Task: estimate the HISS result for a carbon interstitial (Cᵢ) in 3C-SiC (net spin 0 μB at charge +2 and 1 μB at charge +1) (remark: such values missed their lab check).
Answer: vertical emission energy if radiative (electron capture at charge +2) 0.91 eV, vertical photoionization energy (electron release from charge +1) 2.14 eV, vertical emission energy if radiative (hole capture at charge +1) 0.62 eV and vertical photoionization energy (hole release from charge +2) 1.84 eV

Q: What does rev-vdW-DF2 give for the reaction HI* → H* + I* on Ru(0001) precovered with 1.9 (MeCp) per nm² (1.59 nm² cell) (remark: this method missed its lab check on clean surfaces' barriers)?
A: The activation barrier from the adsorbed reactant is 0.20 eV and the reverse activation barrier from the separately adsorbed products is 2.62 eV.